Computed values

When AlLa2MoO6 (space group P21/c) is calculated with DFT-r2SCAN, the ΔEf is -3.17 eV per atom.
We ran DFT-HSE06 on BrCl2HO2 (space group P21) and found that its calculated smallest direct gap is 3.09 eV.
We ran PBEsol, harmonic on GaGe2KS6 (space group P1) and found that its lowest zone-centre optic phonon wavenumber calculated with PBEsol (negative when imaginary) is 58 1/cm, its highest Γ-point phonon frequency without LO-TO splitting (PBEsol) is 403 1/cm, its lowest phonon frequency at cell-doubling q-points (PBEsol, negative if imaginary) is 32 1/cm, its highest phonon frequency calculated with PBEsol is 422 1/cm, its average phonon frequency (PBEsol) is 208 1/cm and its top-to-bottom frequency ratio of the lowest-lying gap in the PBEsol phonon spectrum (1 when there is no gap) is 1.56.
When AlO4Ta (space group Cmmm) is calculated with DFT-r2SCAN, the magnetic moment per atom is 0.00 Bohr magnetons per atom.